{"formula": "a-Al₂O₃ (7.2 OH/nm²)", "case": "reaction O-H* + HfCl4 → O-HfCl3* + HCl at a full inhibitor layer of ethanol (bound by EtOH + OH* → C2H5O* + H2O; 5.4 per nm²), 1.11 nm² cell, gas at 10 Pa", "xc": "transition-state theory on optB88-vdW//r²SCAN+rVV10", "remark": "not checked against measurements; one patch of a glass that a learned potential made; the slab has a lower form; with estimated vibrations", "common logarithm of the forward reaction rate coefficient (per second, from the adsorbed state) at 250 °C": 3.5}
{"formula": "hydroxylated monoclinic HfO2(001), with 7.6 bridging OH per nm²", "case": "reaction O-H* + Sn(NMe2)4 → O-Sn(NMe2)3* + HNMe2 (first ligand exchange), 1.06 nm² cell", "xc": "ωB97M-V//r²SCAN+rVV10", "remark": "r2SCAN+rVV10 missed its lab check on barriers; a barrierless path may exist; crowded by its periodic images", "Ea from the adsorbed state [eV]": 0.05, "apparent activation energy (TS relative to the separated reactants) [eV]": -2.03, "reverse activation energy from the adsorbed products [eV]": 0.22}